Task: estimate the DD-PBE0 result for F on O's site in amorphous InGaZnO4 (cooled at 270 K/ps) (at an O site originally bonded to Ga at 1.88 Å, Ga at 1.91 Å, Zn at 2.09 Å, In at 2.28 Å, Fermi level at the conduction band minimum, against ½F2 and ½O2) (remark: a learned potential made the glass; not checked against measurements; one site in one model; may include the glass's own relaxation; the ion has left its site, so it's more like an interstitial near a neutral vacancy; includes a lasting rearrangement of the glass).
Answer: formation energy (charge -1) 0.28 eV

Task: estimate the r2SCAN + T-matrix and Boltzmann transport result for Ru replacing C in 4H-CSi (1×10²⁰ cm⁻³ neutral defects on carbon k sites in 4H) (remark: this method missed its lab check).
Answer: mean phonon-defect scattering rate from the force-constant change alone (2 THz) 0.17 ns⁻¹, mean phonon-defect scattering rate from the force-constant change alone (3 THz) 1.1 ns⁻¹, mean phonon-defect scattering rate from the force-constant change alone (4 THz) 92 ns⁻¹, mean phonon-defect scattering rate from the force-constant change alone (6 THz) 180 ns⁻¹, mean phonon-defect scattering rate from the force-constant change alone (8 THz) 120 ns⁻¹ and mean phonon-defect scattering rate from the force-constant change alone (12 THz) 120 ns⁻¹

Q: What does HSE06 + Boltzmann transport with a constant relaxation time give for AuH3Ti3 (Pm-3n) (structure optimized with r2SCAN) (remark: the same calculation in r2SCAN missed its lab check on Hall coefficients for a constant mean free path)?
A: The ordinary weak-field Hall coefficient at 295 K (negative if electron-like) is 23.2 ×10⁻¹⁰ m³/C.

Task: estimate the HSE06-D3(BJ)//r2SCAN+rVV10 result for the reaction N-SiH2(NHtBu)* + NH3 → N-SiH2(NH2)* + tBuNH2 (co-reactant's ligand exchange; following N-H* + SiH2(NHtBu)2 → N-SiH2(NHtBu)* + tBuNH2; the grafted Si is bonded to one NH of the surface) on β-Si3N4 (0001) surface with NH2 and NH densities of 6.0 and 6.0 nm⁻², respectively (1.50 nm² simulation cell) (remark: r2SCAN+rVV10 missed its lab check on barriers).
Answer: activation barrier (from the adsorbed state) 1.46 eV, transition-state energy (relative to the separated reactants) 1.07 eV, reverse barrier (from the adsorbed products) 1.54 eV and overall barrier (largest rise from any state to a later one, desorption included) 1.46 eV

Task: estimate the r2SCAN-D4//ωB97X-D3(BJ) result for the gas-phase protolysis WCl5 + N2H4 → W(NH2NH)Cl4 + HCl (remark: the same calculation in ωB97M-V missed its lab check on activation energies; a lower saddle may exist; a far lower saddle may exist; strong spin-orbit coupling is left out).
Answer: transition-state enthalpy at 298 K (relative to the separated reactants, doublet path, step 1 of 2) -41.9 kJ/mol

Task: estimate the rev-vdW-DF2 result for interstitial oxygen just below the ruthenium (0001) surface (O coverage 5.2 atoms/nm² (3 per cell), most weakly bound atom at its most stable site 2.15–4.3 Å below the surface, the rest staying adsorbed).
Answer: vibrational frequency of O in the fixed host (lowest of three modes) 604 cm⁻¹, vibrational frequency of O in the fixed host (middle of three modes) 606 cm⁻¹ and vibrational frequency of O in the fixed host (highest of three modes) 721 cm⁻¹

Task: estimate the DFT-LDA result for perovskite SrTiO3 with 4 Y for Sr and 4 Al for Ti in 8 formula units (one quasi-random cell, stress-free, space group P1, pseudocubic axes a ≤ b ≤ c, single domain at 0 K and fixed strain) (remark: the same calculation in r2SCAN+rVV10 missed its lab check; the cell is polar, so this may be a frozen ferroelectric's response; omits the quantum motion that keeps real SrTiO3 non-polar).
Answer: permittivity between fields of ±1 MV/cm (along a) 41.3, polarization induced by 1 MV/cm (along a, in the stiffer sense) 3.55 μC/cm², energy density stored at 1 MV/cm (along a, in the stiffer sense) 1.74 J/cm³, polarization induced by 1 MV/cm (along a, in the softer sense) 3.57 μC/cm² and energy density stored at 1 MV/cm (along a, in the softer sense) 1.76 J/cm³

Task: estimate the r2SCAN+rVV10 result for initially bare W(110), after adsorbing 10.6 Cl per nm² (0.85 nm² cell).
Answer: number of broken back bonds in the cell 0.0

Q: What does HSE06 on r2SCAN geometries give for an O atom (bonded to 2 In and 1 Ga; to 3 In and 1 Ga without the defect; 2.19 Å from the defect) at an O vacancy (charge +2; the missing O was bonded to 2 In and 1 Ga; nearest metals In at 2.2 Å, In at 2.2 Å, Ga at 2.3 Å, Ga at 3.5 Å and Ga at 3.5 Å) in amorphous In-Ga oxide (In:Ga = 1:1) (remark: such values missed their lab check; a learned potential made the glass)?
A: The quadrupole coupling C_Q of ¹⁷O is 5.59 MHz.

Task: estimate the transition-state theory on optB88-vdW//r2SCAN+rVV10 result for the reaction AsH3 → AsH2* + H* on a-Al2O3 (7.2 OH/nm²) (1.11 nm² slab cell, gas phase at 10 Pa) (remark: r2SCAN+rVV10 missed its lab check on sticking probabilities; one patch of a glass that a learned potential made; the product can fall back, so it assumes a further step that takes 1 s; the slab has a lower form; with estimated vibrations).
Answer: log10 of the net rate per site in s⁻¹, ignoring competing reactions (150 °C) -26.9, log10 of the net rate per site in s⁻¹, ignoring competing reactions (250 °C) -23.9, log10 of the net rate per site in s⁻¹, ignoring competing reactions (350 °C) -21.8 and log10 of the net rate per site in s⁻¹, ignoring competing reactions (450 °C) -20.3

Q: What does r²SCAN give for O at an interstitial site in Pt (Fm-3m) (ground-state configuration, O adjacent to 4 Pt) (remark: run without spin, though r2SCAN would give the crystal moments)?
A: The vibrational energy ħω of O in the fixed host (lowest of three modes) is 65 meV, the vibrational energy ħω of O in the fixed host (middle of three modes) is 65 meV and the vibrational energy ħω of O in the fixed host (highest of three modes) is 65 meV.

Q: What does ωB97M-V/SMD//B3LYP-D4 with 12 explicit outer waters give for the aqueous-phase conversion of [Cu(C2H7O7P2)(H2O)4]⁺ to [Cu(C2H6O7P2)(H2O)3] with release of H2O and H⁺ (ligand, in any protonation state: 1-hydroxyethane-1,1-diphosphonate) (remark: this method missed its lab check; the method's mean absolute error on like measurements is 1.6 log units; a structure keeps a stray imaginary mode)?
A: The pKa at 25 °C is -1.8 and the standard Gibbs energy of reaction at 25 °C is -10.5 kJ/mol.

Task: estimate the PBEsol + spin-orbit coupling + Landauer transport result for P at the Σ11 (113)[1-10] STGB in fcc Ir (substitutional at Ir site, 8.16 solute atoms/nm²) (remark: the same calculation in r2SCAN missed its lab check on pure metals' clean boundaries; the solute changed the boundary's structure; may not be converged).
Answer: specific resistance added to the clean boundary's 0.351 fΩ m², specific resistance 0.680 fΩ m², mean electron reflection probability 56.9 % and Landauer conductance per area 0.8367 ×10¹⁵ S/m²

Q: What does r2SCAN-D4/SMD//B3LYP-D4 give for F⁻-induced Mo–O bond scission in the MoO3 model cluster MoO2(OH)-OMoO2OH in water (3 additional explicit water molecules, 1 M etchant, pathway in which the metal first binds the incoming group) (remark: this method missed its lab check; the vibrations don't confirm a saddle; includes the metal's uptake of water; the metal may hold too few waters; forms with a further bridge, which can be much lower, were left out)?
A: The Gibbs energy of the second transition state relative to the separated reactants (Mo-O breaks, 25 °C) is -26.4 kJ/mol.

Q: What does HSE give for Ni at an interstitial site in GaN (charge +1, spin 1/2, about Cs symmetry, nucleus: Ga with 4 N at 1.90 to 2.10 Å and 1 Ni at 2.31 Å, 2.31 Å from the atom with the most spin, mean of 2 alike) (remark: the isotropic part lacks core polarization)?
A: The principal ⁶⁹Ga hyperfine value (smallest in size) is -28.0 MHz, the principal ⁶⁹Ga hyperfine value (middle in size) is -35.9 MHz and the principal ⁶⁹Ga hyperfine value (largest in size) is -37.8 MHz.

Q: What does r²SCAN give for AlAs (F-43m) (tensile loading in the [110] direction, uniaxial stress state)?
A: The transverse strain (perpendicular to the load and to [001], at 1% tensile strain) is 0.0 %, the transverse strain (perpendicular to the load and to [001], at 2.5% tensile strain) is 0.0 %, the transverse strain (perpendicular to the load and to [001], at 5% tensile strain) is 0.0 %, the transverse strain (perpendicular to the load and to [001], at 7.5% tensile strain) is 0.0 %, the transverse strain (perpendicular to the load and to [001], at 10% tensile strain) is 0.1 % and the transverse strain (perpendicular to the load and to [001], at 12.5% tensile strain) is 0.1 %.